Simulation summary

gas-phase bond fission of SbO2F yielding SbOF + O / PBE0-D3(BJ)//ωB97X-D3(BJ) (remark: not checked against measurements) / dissociation energy at 0 K: 1.99 eV
gas-phase dissociation BH2(tBu) → BH(tBu) + H / PBE0-D3(BJ)//ωB97X-D3(BJ) (remark: not checked against measurements) / dissociation energy at 0 K: 4.27 eV